Relaxed structures from a DFT study of the etch step (*N)2(*NH)SiF + HF(g) + H2O(g) → (*N)2SiF2···*NH2 + H2O(g) (HF adding across the Si-N back bond (to *NH), with H2O as the proton's relay) on β-Si3N4(0001) with 6.0 NH2 and 6.0 NH per nm²

They can include metastable forms and reference structures, such as a clean host or a free molecule. Learned potentials proposed many of the starting structures, and made any amorphous part.

A slab (F2H46N68OSi45), relaxed in r2SCAN+rVV10 with the first 60 atoms held:
162
Lattice="13.1581 0 0 -6.5791 11.3953 0 0 0 25" pbc="T T F"
H 10.907 0.976 6
H 6.859 1.361 6
H 1.971 1.461 6
H 4.328 4.775 6
H 0.28 5.159 6
H 8.55 5.26 6
H -2.251 8.573 6
H 6.859 8.958 6
H 1.971 9.058 6
H 4.546 1.866 6.36
H -0.657 2.727 6.36
H 9.269 3.005 6.359
H -2.033 5.664 6.36
H 5.922 6.525 6.36
H 2.689 6.803 6.359
H 4.546 9.463 6.36
H -0.657 10.323 6.36
H -3.89 10.602 6.359
N 8.772 0 7.197
Si 10.487 0.212 7.197
Si 7.731 1.379 7.197
Si 1.52 2.207 7.197
N -0.203 2.392 7.197
N 4.609 2.426 7.197
N 8.752 2.779 7.197
N 2.193 3.798 7.197
Si 3.908 4.011 7.197
Si 1.152 5.177 7.197
Si 8.099 6.006 7.197
N -1.97 6.225 7.197
N 6.376 6.191 7.197
N 2.173 6.577 7.197
N -4.386 7.597 7.197
Si -2.672 7.809 7.197
Si 7.731 8.975 7.197
Si 1.52 9.804 7.197
N -0.203 9.989 7.197
N 4.609 10.023 7.197
N -4.406 10.375 7.197
N 4.386 0 8.649
N 10.985 1.02 8.649
N 1.97 1.372 8.649
N 6.783 1.406 8.649
Si 5.059 1.591 8.649
Si -1.152 2.42 8.649
Si 9.251 3.586 8.649
N -2.193 3.799 8.649
N 4.406 4.818 8.649
N 0.203 5.205 8.649
N 8.549 5.171 8.649
Si -1.52 5.389 8.649
Si 5.427 6.218 8.649
Si 2.672 7.384 8.649
N 4.386 7.597 8.649
N -2.173 8.617 8.649
N 1.97 8.969 8.649
N 6.782 9.003 8.649
Si 5.059 9.188 8.649
Si -1.152 10.017 8.649
Si -3.908 11.183 8.649
N 8.774 0.002 10.128
Si 10.495 0.201 10.103
Si 7.74 1.391 10.102
Si 1.507 2.215 10.088
N -0.219 2.39 10.099
N 4.618 2.415 10.095
N 8.761 2.794 10.096
N 2.192 3.802 10.122
Si 3.913 4.001 10.099
Si 1.156 5.19 10.103
Si 8.084 6.005 10.103
N -1.961 6.21 10.095
N 6.358 6.187 10.096
N 2.18 6.591 10.097
N 8.772 7.595 10.127
Si -2.666 7.796 10.102
Si 7.737 8.984 10.102
Si 1.506 9.808 10.101
N -0.219 9.989 10.095
N 4.618 10.011 10.094
N -4.402 10.39 10.096
N 1.971 1.39 11.538
Si 5.079 1.581 11.549
N 10.991 1 11.56
N 6.797 1.412 11.556
Si -1.163 2.404 11.565
Si 9.247 3.603 11.56
N 4.404 4.804 11.556
N 0.216 5.21 11.557
N 8.53 5.175 11.558
Si -1.505 5.388 11.56
Si 5.415 6.207 11.559
Si 2.668 7.408 11.552
N -2.176 8.602 11.554
N 1.958 8.982 11.555
N 6.794 9.007 11.553
Si 5.078 9.186 11.555
Si -1.167 10.001 11.556
Si -3.914 11.196 11.557
N 4.385 -0.001 11.651
N -2.189 3.796 11.658
N 4.386 7.599 11.651
N 4.568 2.459 12.924
N 8.747 2.726 12.939
N 6.417 6.216 12.946
N -2.021 6.26 12.933
N 2.154 6.534 12.927
N -0.16 10.005 12.936
N 4.565 10.052 12.936
N -4.442 10.348 12.934
Si 10.476 0.227 13.027
Si 7.723 1.361 13.023
Si 1.537 2.24 12.96
N -0.149 2.402 12.956
Si 3.891 4.022 13.016
Si 1.127 5.173 13.035
Si 8.118 6.012 13.022
Si -2.688 7.835 13.025
Si 7.717 8.971 13.024
Si 1.533 9.805 13.021
N 2.189 3.809 13.164
N 8.765 7.605 13.177
N 2.192 11.392 13.184
H 9.497 2.69 13.628
H -0.473 3.094 13.634
H -2.422 5.63 13.627
H 6.098 6.922 13.612
H 4.205 9.415 13.642
H -0.524 10.643 13.64
H 4.38 1.838 13.701
H 2.727 6.757 13.73
H -3.793 10.437 13.71
F 2.021 1.412 14.264
N 10.907 1.127 14.432
N 6.73 1.303 14.44
N 0.152 5.089 14.44
N 8.68 5.184 14.428
N -2.248 8.721 14.437
N 6.715 8.882 14.431
N 2.063 8.972 14.448
N 4.429 4.692 14.525
H 5.376 5.057 14.496
H 11.882 1.323 14.601
H 8.375 4.234 14.579
H -0.541 5.811 14.572
H -1.268 8.886 14.61
H 6.108 9.671 14.603
H 6.182 2.117 14.675
H 1.574 8.124 14.699
H 3.826 5.356 14.996
H 10.431 0.861 15.282
H 7.206 0.957 15.262
H 0.66 4.897 15.299
H 8.648 5.722 15.282
H -2.723 8.433 15.281
H 7.226 8.642 15.271
H 2.139 9.573 15.257
H 3.961 3.384 15.683
H 2.92 2.237 15.778
O 3.44 2.837 16.33
H 2.527 3.968 16.682
F 1.996 4.791 16.776

A slab (F2H46N68OSi45), relaxed in r2SCAN+rVV10 with the first 60 atoms held:
162
Lattice="13.1581 0 0 -6.5791 11.3953 0 0 0 25" pbc="T T F"
H 10.907 0.976 6
H 6.859 1.361 6
H 1.971 1.461 6
H 4.328 4.775 6
H 0.28 5.159 6
H 8.55 5.26 6
H -2.251 8.573 6
H 6.859 8.958 6
H 1.971 9.058 6
H 4.546 1.866 6.36
H -0.657 2.727 6.36
H 9.269 3.005 6.359
H -2.033 5.664 6.36
H 5.922 6.525 6.36
H 2.689 6.803 6.359
H 4.546 9.463 6.36
H -0.657 10.323 6.36
H -3.89 10.602 6.359
N 8.772 0 7.197
Si 10.487 0.212 7.197
Si 7.731 1.379 7.197
Si 1.52 2.207 7.197
N -0.203 2.392 7.197
N 4.609 2.426 7.197
N 8.752 2.779 7.197
N 2.193 3.798 7.197
Si 3.908 4.011 7.197
Si 1.152 5.177 7.197
Si 8.099 6.006 7.197
N -1.97 6.225 7.197
N 6.376 6.191 7.197
N 2.173 6.577 7.197
N -4.386 7.597 7.197
Si -2.672 7.809 7.197
Si 7.731 8.975 7.197
Si 1.52 9.804 7.197
N -0.203 9.989 7.197
N 4.609 10.023 7.197
N -4.406 10.375 7.197
N 4.386 0 8.649
N 10.985 1.02 8.649
N 1.97 1.372 8.649
N 6.783 1.406 8.649
Si 5.059 1.591 8.649
Si -1.152 2.42 8.649
Si 9.251 3.586 8.649
N -2.193 3.799 8.649
N 4.406 4.818 8.649
N 0.203 5.205 8.649
N 8.549 5.171 8.649
Si -1.52 5.389 8.649
Si 5.427 6.218 8.649
Si 2.672 7.384 8.649
N 4.386 7.597 8.649
N -2.173 8.617 8.649
N 1.97 8.969 8.649
N 6.782 9.003 8.649
Si 5.059 9.188 8.649
Si -1.152 10.017 8.649
Si -3.908 11.183 8.649
N 8.774 0 10.129
Si 10.494 0.201 10.103
Si 7.74 1.39 10.102
Si 1.508 2.215 10.089
N -0.218 2.387 10.098
N 4.619 2.415 10.097
N 8.765 2.79 10.095
N 2.193 3.802 10.121
Si 3.914 4.002 10.107
Si 1.158 5.19 10.101
Si 8.087 6.005 10.103
N -1.96 6.21 10.096
N 6.36 6.192 10.1
N 2.178 6.592 10.094
N -4.386 7.599 10.124
Si -2.663 7.796 10.105
Si 7.74 8.984 10.091
Si 1.506 9.805 10.102
N -0.219 9.988 10.096
N 4.615 10.008 10.095
N -4.401 10.389 10.094
N 1.97 1.385 11.535
N 8.552 5.18 11.547
N 6.788 9.014 11.548
Si -3.903 11.204 11.548
N 4.391 0.001 11.648
N 11 0.99 11.563
N 6.799 1.411 11.556
Si 5.081 1.588 11.557
Si -1.158 2.4 11.565
Si 9.252 3.603 11.556
N 4.402 4.801 11.565
N 0.216 5.212 11.554
Si -1.503 5.385 11.561
Si 5.418 6.2 11.568
Si 2.661 7.398 11.557
N 4.381 7.591 11.65
N -2.171 8.599 11.558
N 1.953 8.976 11.557
Si 5.062 9.175 11.551
Si -1.165 10 11.559
N -2.184 3.791 11.657
N 4.57 2.459 12.937
N 8.751 2.723 12.93
N 6.435 6.197 12.93
N -2.002 6.255 12.942
N 2.162 6.529 12.941
N -0.166 9.999 12.946
N -4.411 10.338 12.926
Si 10.472 0.223 13.027
Si 7.727 1.362 13.021
Si 1.547 2.231 12.968
N -0.144 2.393 12.954
Si 3.907 4.031 13.043
Si 1.14 5.162 13.02
Si 8.125 5.989 13.027
Si -2.67 7.826 13.034
Si 7.778 8.951 12.95
Si 1.526 9.799 13.023
N 4.561 10.028 12.957
N 2.195 3.799 13.161
N -4.384 7.592 13.151
N 2.191 11.387 13.179
H 9.478 2.725 13.642
H -0.47 3.094 13.623
H -2.425 5.628 13.628
H 2.919 6.483 13.622
H 4.045 9.4 13.581
H 4.345 1.838 13.705
H -3.712 10.367 13.665
H -0.53 10.635 13.652
H 6.033 6.548 13.8
H 5.988 9.758 14.22
F 2.024 1.396 14.255
N 10.92 1.111 14.433
N 6.739 1.309 14.44
N 0.147 5.059 14.424
N 8.727 5.194 14.425
N 2.113 8.976 14.422
N 4.275 4.893 14.473
N -2.299 8.707 14.464
N 6.781 9.141 14.453
H 11.894 1.333 14.577
H 6.183 2.127 14.647
H 8.365 4.275 14.63
H -0.526 5.79 14.6
H 1.814 8.025 14.579
H -1.332 8.869 14.701
H 5.165 5.247 14.791
H 6.412 8.207 14.93
H 3.648 4.747 15.249
H 7.366 9.589 15.156
H 10.469 0.826 15.29
H 7.236 1.007 15.267
H 0.618 4.768 15.269
H 8.724 5.786 15.251
H -2.841 8.401 15.266
H 2.111 9.514 15.276
F 6.13 7.027 15.588
H 7.551 7.264 16.264
O 8.479 7.516 16.524
H 8.502 7.432 17.48

A slab (FH43N68Si45), relaxed in r2SCAN+rVV10 with the first 60 atoms held:
157
Lattice="13.1581 0 0 -6.5791 11.3953 0 0 0 25" pbc="T T F"
H 10.907 0.976 6
H 6.859 1.361 6
H 1.971 1.461 6
H 4.328 4.775 6
H 0.28 5.159 6
H 8.55 5.26 6
H -2.251 8.573 6
H 6.859 8.958 6
H 1.971 9.058 6
H 4.546 1.866 6.36
H -0.657 2.727 6.36
H 9.269 3.005 6.359
H -2.033 5.664 6.36
H 5.922 6.525 6.36
H 2.689 6.803 6.359
H 4.546 9.463 6.36
H -0.657 10.323 6.36
H -3.89 10.602 6.359
N 8.772 0 7.197
Si 10.487 0.212 7.197
Si 7.731 1.379 7.197
Si 1.52 2.207 7.197
N -0.203 2.392 7.197
N 4.609 2.426 7.197
N 8.752 2.779 7.197
N 2.193 3.798 7.197
Si 3.908 4.011 7.197
Si 1.152 5.177 7.197
Si 8.099 6.006 7.197
N -1.97 6.225 7.197
N 6.376 6.191 7.197
N 2.173 6.577 7.197
N -4.386 7.597 7.197
Si -2.672 7.809 7.197
Si 7.731 8.975 7.197
Si 1.52 9.804 7.197
N -0.203 9.989 7.197
N 4.609 10.023 7.197
N -4.406 10.375 7.197
N 4.386 0 8.649
N 10.985 1.02 8.649
N 1.97 1.372 8.649
N 6.783 1.406 8.649
Si 5.059 1.591 8.649
Si -1.152 2.42 8.649
Si 9.251 3.586 8.649
N -2.193 3.799 8.649
N 4.406 4.818 8.649
N 0.203 5.205 8.649
N 8.549 5.171 8.649
Si -1.52 5.389 8.649
Si 5.427 6.218 8.649
Si 2.672 7.384 8.649
N 4.386 7.597 8.649
N -2.173 8.617 8.649
N 1.97 8.969 8.649
N 6.782 9.003 8.649
Si 5.059 9.188 8.649
Si -1.152 10.017 8.649
Si -3.908 11.183 8.649
N 8.772 0.001 10.131
Si 10.494 0.199 10.103
Si 7.739 1.391 10.102
Si 1.508 2.215 10.089
N -0.218 2.391 10.098
N 4.617 2.414 10.096
N 8.762 2.793 10.096
N 2.193 3.804 10.124
Si 3.914 4.001 10.101
Si 1.158 5.193 10.101
Si 8.086 6.005 10.102
N -1.961 6.211 10.095
N 6.36 6.186 10.095
N 2.18 6.593 10.096
N -4.386 7.595 10.128
Si -2.666 7.797 10.103
Si 7.737 8.984 10.102
Si 1.505 9.805 10.102
N -0.22 9.99 10.096
N 4.617 10.009 10.095
N -4.401 10.388 10.095
N 1.971 1.389 11.536
N 10.991 1.001 11.559
N 6.794 1.419 11.556
Si 5.074 1.584 11.554
Si -1.161 2.403 11.563
Si 9.25 3.603 11.559
N 4.409 4.799 11.558
N 0.215 5.217 11.556
N 8.536 5.176 11.556
Si -1.505 5.389 11.559
Si 5.417 6.206 11.558
Si 2.667 7.403 11.557
N 4.385 7.595 11.649
N -2.173 8.603 11.555
N 1.952 8.975 11.556
N 6.793 9.004 11.552
Si 5.077 9.182 11.556
Si -1.167 10.004 11.558
Si -3.916 11.196 11.556
N 4.383 0 11.652
N -2.187 3.796 11.658
N 4.557 2.454 12.935
N 8.753 2.726 12.939
N 6.421 6.211 12.942
N -2.017 6.261 12.935
N 2.17 6.528 12.94
N -0.158 10.013 12.937
N 4.562 10.048 12.936
N -4.446 10.345 12.93
Si 10.476 0.223 13.022
Si 7.724 1.363 13.018
Si 1.541 2.231 12.967
N -0.148 2.399 12.953
Si 3.897 4.029 13.022
Si 1.14 5.169 13.019
Si 8.119 6.012 13.019
Si -2.686 7.836 13.025
Si 7.716 8.967 13.023
Si 1.536 9.805 13.021
N 8.77 0 13.184
N 2.191 3.803 13.168
N -4.39 7.604 13.18
H 9.508 2.681 13.622
H -0.479 3.09 13.627
H -2.426 5.629 13.623
H 2.922 6.489 13.627
H 6.085 6.896 13.619
H 4.162 9.414 13.626
H -0.516 10.662 13.635
H 4.287 1.825 13.683
H -3.823 10.466 13.721
F 2.028 1.407 14.257
N 10.913 1.125 14.43
N 6.728 1.31 14.435
N 4.328 4.918 14.436
N 0.142 5.077 14.424
N 8.685 5.182 14.426
N -2.237 8.717 14.439
N 6.716 8.879 14.43
N 2.095 8.976 14.43
H 11.895 1.305 14.582
H 6.141 2.111 14.614
H 8.376 4.232 14.567
H 5.303 5.14 14.577
H -0.525 5.818 14.583
H 1.778 8.028 14.573
H -1.254 8.883 14.597
H 6.081 9.65 14.585
H 10.463 0.813 15.279
H 7.231 1.044 15.271
H 3.885 4.603 15.287
H 0.62 4.81 15.272
H 8.635 5.72 15.28
H -2.703 8.421 15.284
H 7.222 8.654 15.275
H 2.047 9.516 15.283

A slab (F2H46N68OSi45), relaxed in r2SCAN+rVV10 with the first 60 atoms held:
162
Lattice="13.1581 0 0 -6.5791 11.3953 0 0 0 25" pbc="T T F"
H 10.907 0.976 6
H 6.859 1.361 6
H 1.971 1.461 6
H 4.328 4.775 6
H 0.28 5.159 6
H 8.55 5.26 6
H -2.251 8.573 6
H 6.859 8.958 6
H 1.971 9.058 6
H 4.546 1.866 6.36
H -0.657 2.727 6.36
H 9.269 3.005 6.359
H -2.033 5.664 6.36
H 5.922 6.525 6.36
H 2.689 6.803 6.359
H 4.546 9.463 6.36
H -0.657 10.323 6.36
H -3.89 10.602 6.359
N 8.772 0 7.197
Si 10.487 0.212 7.197
Si 7.731 1.379 7.197
Si 1.52 2.207 7.197
N -0.203 2.392 7.197
N 4.609 2.426 7.197
N 8.752 2.779 7.197
N 2.193 3.798 7.197
Si 3.908 4.011 7.197
Si 1.152 5.177 7.197
Si 8.099 6.006 7.197
N -1.97 6.225 7.197
N 6.376 6.191 7.197
N 2.173 6.577 7.197
N -4.386 7.597 7.197
Si -2.672 7.809 7.197
Si 7.731 8.975 7.197
Si 1.52 9.804 7.197
N -0.203 9.989 7.197
N 4.609 10.023 7.197
N -4.406 10.375 7.197
N 4.386 0 8.649
N 10.985 1.02 8.649
N 1.97 1.372 8.649
N 6.783 1.406 8.649
Si 5.059 1.591 8.649
Si -1.152 2.42 8.649
Si 9.251 3.586 8.649
N -2.193 3.799 8.649
N 4.406 4.818 8.649
N 0.203 5.205 8.649
N 8.549 5.171 8.649
Si -1.52 5.389 8.649
Si 5.427 6.218 8.649
Si 2.672 7.384 8.649
N 4.386 7.597 8.649
N -2.173 8.617 8.649
N 1.97 8.969 8.649
N 6.782 9.003 8.649
Si 5.059 9.188 8.649
Si -1.152 10.017 8.649
Si -3.908 11.183 8.649
N 8.775 -0.001 10.126
Si 10.491 0.198 10.09
Si 7.737 1.39 10.103
Si 1.51 2.215 10.089
N -0.218 2.393 10.098
N 4.612 2.413 10.095
N 8.765 2.79 10.101
N 2.191 3.803 10.121
Si 3.913 4 10.101
Si 1.158 5.193 10.101
Si 8.087 6.005 10.107
N -1.961 6.212 10.093
N 6.36 6.184 10.096
N 2.179 6.594 10.097
N -4.387 7.596 10.122
Si -2.668 7.798 10.102
Si 7.737 8.983 10.101
Si 1.503 9.804 10.104
N -0.221 9.989 10.097
N 4.618 10.01 10.096
N -4.405 10.39 10.095
N 1.959 1.387 11.54
N 6.788 1.4 11.547
N 10.997 1.006 11.552
Si 5.071 1.58 11.553
Si -1.159 2.419 11.557
Si 9.245 3.605 11.567
N 4.4 4.801 11.556
N 0.216 5.215 11.555
N 8.542 5.181 11.561
Si -1.505 5.396 11.558
Si 5.418 6.198 11.56
Si 2.665 7.403 11.56
N -2.177 8.604 11.552
N 1.952 8.976 11.559
N 6.792 9.003 11.551
Si 5.079 9.171 11.552
Si -1.17 10.004 11.559
Si -3.922 11.194 11.56
N -2.187 3.802 11.659
N 4.385 7.59 11.651
N -2.203 11.393 11.652
Si 10.431 0.188 12.949
N 4.555 2.455 12.928
N 8.731 2.722 12.926
N 6.421 6.19 12.941
N -2.007 6.267 12.937
N 2.161 6.543 12.949
N -0.168 10 12.942
N 4.558 10.039 12.937
N -4.459 10.346 12.935
Si 7.701 1.369 13.024
Si 1.543 2.236 12.969
N -0.162 2.407 12.972
Si 3.896 4.028 13.024
Si 1.14 5.179 13.021
Si 8.119 6 13.038
Si -2.688 7.837 13.024
Si 7.716 8.956 13.023
Si 1.522 9.795 13.03
N 8.757 0 13.152
N 2.186 3.807 13.162
N 8.768 7.6 13.168
H -0.44 3.178 13.59
H -2.423 5.632 13.618
H 2.905 6.515 13.645
H 6.074 6.849 13.638
H 4.113 9.404 13.603
H -0.521 10.651 13.643
H 4.366 1.838 13.709
H -3.826 10.457 13.72
H 9.223 2.911 13.799
H 12.026 1.301 14.269
F 2.006 1.409 14.263
N 6.72 1.272 14.436
N 4.322 4.91 14.441
N 0.136 5.062 14.417
N -2.255 8.721 14.438
N 6.713 8.848 14.425
N 11.073 0.963 14.459
N 8.691 5.243 14.464
N 2.115 9.035 14.457
H 5.3 5.1 14.604
H -0.541 5.79 14.588
H -1.279 8.896 14.624
H 6.06 9.596 14.597
H 6.203 2.103 14.683
H 1.799 8.105 14.685
H 8.533 4.304 14.796
H 10.456 1.775 14.914
H 11.091 0.252 15.189
H 7.248 0.941 15.239
H 8.928 5.857 15.228
H 3.858 4.603 15.284
H 0.601 4.772 15.266
H -2.754 8.468 15.278
H 7.2 8.584 15.27
H 2.118 9.65 15.264
F 9.582 2.585 15.593
H 9.12 1.218 16.272
O 8.92 0.274 16.52
H 8.817 0.283 17.474

A slab (F2H46N68OSi45), relaxed in r2SCAN+rVV10 with the first 60 atoms held:
162
Lattice="13.1581 0 0 -6.5791 11.3953 0 0 0 25" pbc="T T F"
H 10.907 0.976 6
H 6.859 1.361 6
H 1.971 1.461 6
H 4.328 4.775 6
H 0.28 5.159 6
H 8.55 5.26 6
H -2.251 8.573 6
H 6.859 8.958 6
H 1.971 9.058 6
H 4.546 1.866 6.36
H -0.657 2.727 6.36
H 9.269 3.005 6.359
H -2.033 5.664 6.36
H 5.922 6.525 6.36
H 2.689 6.803 6.359
H 4.546 9.463 6.36
H -0.657 10.323 6.36
H -3.89 10.602 6.359
N 8.772 0 7.197
Si 10.487 0.212 7.197
Si 7.731 1.379 7.197
Si 1.52 2.207 7.197
N -0.203 2.392 7.197
N 4.609 2.426 7.197
N 8.752 2.779 7.197
N 2.193 3.798 7.197
Si 3.908 4.011 7.197
Si 1.152 5.177 7.197
Si 8.099 6.006 7.197
N -1.97 6.225 7.197
N 6.376 6.191 7.197
N 2.173 6.577 7.197
N -4.386 7.597 7.197
Si -2.672 7.809 7.197
Si 7.731 8.975 7.197
Si 1.52 9.804 7.197
N -0.203 9.989 7.197
N 4.609 10.023 7.197
N -4.406 10.375 7.197
N 4.386 0 8.649
N 10.985 1.02 8.649
N 1.97 1.372 8.649
N 6.783 1.406 8.649
Si 5.059 1.591 8.649
Si -1.152 2.42 8.649
Si 9.251 3.586 8.649
N -2.193 3.799 8.649
N 4.406 4.818 8.649
N 0.203 5.205 8.649
N 8.549 5.171 8.649
Si -1.52 5.389 8.649
Si 5.427 6.218 8.649
Si 2.672 7.384 8.649
N 4.386 7.597 8.649
N -2.173 8.617 8.649
N 1.97 8.969 8.649
N 6.782 9.003 8.649
Si 5.059 9.188 8.649
Si -1.152 10.017 8.649
Si -3.908 11.183 8.649
N 8.772 0.002 10.128
Si 10.492 0.199 10.1
Si 7.736 1.389 10.103
Si 1.511 2.215 10.091
N -0.218 2.391 10.099
N 4.616 2.412 10.096
N 8.76 2.792 10.095
N 2.194 3.803 10.12
Si 3.917 4.001 10.107
Si 1.161 5.19 10.098
Si 8.084 6.007 10.101
N -1.962 6.211 10.094
N 6.359 6.182 10.096
N 2.178 6.593 10.094
N -4.386 7.595 10.127
Si -2.666 7.799 10.103
Si 7.739 8.985 10.102
Si 1.505 9.806 10.103
N -0.22 9.989 10.097
N 4.621 10.012 10.094
N -4.401 10.391 10.097
N 1.964 1.392 11.542
Si 2.675 7.411 11.547
N 10.985 1.004 11.561
N 6.792 1.413 11.556
Si 5.069 1.585 11.557
Si -1.162 2.404 11.559
Si 9.248 3.602 11.552
N 4.405 4.794 11.566
N 0.216 5.209 11.553
N 8.541 5.178 11.555
Si -1.503 5.387 11.552
Si 5.413 6.196 11.561
N 4.392 7.594 11.64
N -2.175 8.602 11.556
N 1.96 8.982 11.556
N 6.799 9.004 11.554
Si 5.083 9.177 11.55
Si -1.166 10.004 11.56
Si -3.918 11.199 11.561
N 4.382 -0.001 11.653
N -2.189 3.796 11.656
N 4.551 2.458 12.93
N 8.739 2.724 12.927
N 6.426 6.215 12.938
N -2.014 6.263 12.926
N 2.168 6.548 12.922
N -0.156 10 12.938
N 4.565 10.04 12.93
N -4.444 10.343 12.934
Si 10.469 0.207 13.008
Si 7.714 1.357 13.022
Si 1.54 2.237 12.976
N -0.154 2.395 12.954
Si 1.162 5.184 13.005
Si 8.12 6.015 13.011
Si -2.683 7.838 13.029
Si 7.719 8.966 13.027
Si 1.538 9.792 13.034
Si 3.898 4.034 13.057
N 2.179 3.809 13.165
N -4.385 7.6 13.185
N 2.189 11.394 13.182
H 6.094 6.905 13.614
H 4.15 9.405 13.612
H -0.523 10.628 13.65
H 4.337 1.845 13.708
H 9.447 2.75 13.651
H -0.587 2.928 13.702
H -2.327 5.633 13.658
H 2.84 6.607 13.681
H -3.83 10.477 13.73
F 2.008 1.405 14.262
N 6.733 1.315 14.44
H -0.357 6.174 14.409
N -2.228 8.7 14.447
N 6.717 8.867 14.43
N 10.971 1.03 14.473
N 4.354 4.807 14.496
N 8.623 5.154 14.454
N 0.292 5.396 14.511
N 2.119 9.011 14.452
H 11.977 1.002 14.611
H 8.118 4.283 14.578
H 5.263 5.222 14.607
H -1.249 8.873 14.621
H 6.06 9.618 14.58
H 6.146 2.11 14.65
H 1.879 8.072 14.737
H -0.269 4.635 14.894
H 10.923 2.814 15.039
H 10.279 4.237 15.029
H 3.676 5.117 15.18
H 10.527 0.6 15.278
H 7.202 0.987 15.273
O -2.065 3.752 15.271
H 8.477 5.732 15.275
H -2.712 8.432 15.292
H 7.218 8.653 15.281
H 2.201 9.608 15.262
H 1.329 5.852 15.432
F 2.117 6.258 15.957

A slab (FH43N68Si45), relaxed in r2SCAN+rVV10 with the first 60 atoms held:
157
Lattice="13.1581 0 0 -6.5791 11.3953 0 0 0 25" pbc="T T F"
H 10.907 0.976 6
H 6.859 1.361 6
H 1.971 1.461 6
H 4.328 4.775 6
H 0.28 5.159 6
H 8.55 5.26 6
H -2.251 8.573 6
H 6.859 8.958 6
H 1.971 9.058 6
H 4.546 1.866 6.36
H -0.657 2.727 6.36
H 9.269 3.005 6.359
H -2.033 5.664 6.36
H 5.922 6.525 6.36
H 2.689 6.803 6.359
H 4.546 9.463 6.36
H -0.657 10.323 6.36
H -3.89 10.602 6.359
N 8.772 0 7.197
Si 10.487 0.212 7.197
Si 7.731 1.379 7.197
Si 1.52 2.207 7.197
N -0.203 2.392 7.197
N 4.609 2.426 7.197
N 8.752 2.779 7.197
N 2.193 3.798 7.197
Si 3.908 4.011 7.197
Si 1.152 5.177 7.197
Si 8.099 6.006 7.197
N -1.97 6.225 7.197
N 6.376 6.191 7.197
N 2.173 6.577 7.197
N -4.386 7.597 7.197
Si -2.672 7.809 7.197
Si 7.731 8.975 7.197
Si 1.52 9.804 7.197
N -0.203 9.989 7.197
N 4.609 10.023 7.197
N -4.406 10.375 7.197
N 4.386 0 8.649
N 10.985 1.02 8.649
N 1.97 1.372 8.649
N 6.783 1.406 8.649
Si 5.059 1.591 8.649
Si -1.152 2.42 8.649
Si 9.251 3.586 8.649
N -2.193 3.799 8.649
N 4.406 4.818 8.649
N 0.203 5.205 8.649
N 8.549 5.171 8.649
Si -1.52 5.389 8.649
Si 5.427 6.218 8.649
Si 2.672 7.384 8.649
N 4.386 7.597 8.649
N -2.173 8.617 8.649
N 1.97 8.969 8.649
N 6.782 9.003 8.649
Si 5.059 9.188 8.649
Si -1.152 10.017 8.649
Si -3.908 11.183 8.649
N 8.772 0.001 10.131
Si 10.494 0.2 10.103
Si 7.739 1.391 10.102
Si 1.508 2.215 10.089
N -0.218 2.391 10.098
N 4.617 2.414 10.096
N 8.762 2.793 10.096
N 2.193 3.804 10.124
Si 3.914 4.001 10.102
Si 1.158 5.193 10.101
Si 8.085 6.005 10.102
N -1.961 6.211 10.095
N 6.36 6.186 10.095
N 2.18 6.593 10.096
N -4.386 7.595 10.128
Si -2.666 7.797 10.103
Si 7.737 8.983 10.102
Si 1.505 9.806 10.102
N -0.22 9.99 10.096
N 4.617 10.01 10.095
N -4.401 10.389 10.095
N 1.971 1.389 11.536
N 10.99 1.001 11.559
N 6.794 1.419 11.556
Si 5.074 1.584 11.554
Si -1.161 2.403 11.563
Si 9.25 3.602 11.558
N 4.41 4.799 11.558
N 0.215 5.217 11.556
N 8.535 5.175 11.557
Si -1.505 5.388 11.559
Si 5.417 6.206 11.559
Si 2.667 7.403 11.557
N 4.385 7.595 11.649
N -2.173 8.602 11.555
N 1.952 8.975 11.556
N 6.793 9.004 11.552
Si 5.077 9.182 11.556
Si -1.166 10.004 11.558
Si -3.916 11.196 11.556
N 4.384 0 11.652
N -2.187 3.796 11.658
N 4.558 2.454 12.935
N 8.753 2.725 12.938
N 6.421 6.212 12.942
N -2.017 6.26 12.936
N 2.169 6.529 12.94
N -0.158 10.012 12.937
N 4.564 10.048 12.936
N -4.443 10.344 12.93
Si 10.477 0.223 13.022
Si 7.725 1.363 13.018
Si 1.541 2.231 12.967
N -0.148 2.398 12.953
Si 3.897 4.029 13.023
Si 1.14 5.169 13.02
Si 8.119 6.012 13.019
Si -2.686 7.835 13.024
Si 7.717 8.968 13.022
Si 1.536 9.804 13.021
N 8.77 -0.001 13.184
N 2.191 3.803 13.168
N -4.39 7.603 13.179
H 9.508 2.68 13.622
H -0.479 3.089 13.627
H -2.429 5.629 13.623
H 2.918 6.495 13.63
H 6.086 6.897 13.62
H 4.17 9.415 13.629
H -0.516 10.66 13.636
H 4.289 1.825 13.683
H -3.812 10.456 13.716
F 2.028 1.408 14.258
N 10.913 1.124 14.431
N 6.729 1.309 14.435
N 4.328 4.917 14.437
N 0.142 5.076 14.424
N 8.685 5.181 14.426
N -2.238 8.718 14.438
N 6.718 8.882 14.431
N 2.094 8.977 14.432
H 11.895 1.304 14.585
H 6.143 2.111 14.615
H 8.376 4.23 14.562
H 5.302 5.14 14.579
H -0.527 5.814 14.585
H 1.771 8.032 14.582
H -1.256 8.886 14.598
H 6.09 9.658 14.584
H 10.46 0.815 15.279
H 7.232 1.041 15.271
H 3.883 4.603 15.288
H 0.621 4.807 15.272
H 8.626 5.716 15.281
H -2.706 8.424 15.283
H 7.233 8.669 15.275
H 2.058 9.521 15.281
